Simulation summary

perovskite potassium magnesium fluoride by r2SCAN+U ΔSCF, scaled to measurement -> energy of Eu²⁺'s lowest 4f-5d absorption 3.84 eV
orthorhombic barium carbonate (No. 62) by r2SCAN+U ΔSCF, scaled to measurement -> energy of Eu²⁺'s lowest 4f-5d absorption 2.91 eV, energy of Eu²⁺'s 5d-4f emission 2.29 eV
NaBaH3 (No. 221) by r2SCAN+U ΔSCF, scaled to measurement -> energy of Eu²⁺'s lowest 4f-5d absorption 2.49 eV, energy of Eu²⁺'s 5d-4f emission 1.52 eV
cubic potassium hexafluorosilicate by r2SCAN+U ΔSCF, scaled to measurement -> energy of Eu²⁺'s lowest 4f-5d absorption 3.90 eV
ordered Na0.5Li0.5AlO2 (No. 166) by r2SCAN+U ΔSCF, scaled to measurement -> energy of Eu²⁺'s lowest 4f-5d absorption 2.46 eV, energy of Eu²⁺'s 5d-4f emission 2.23 eV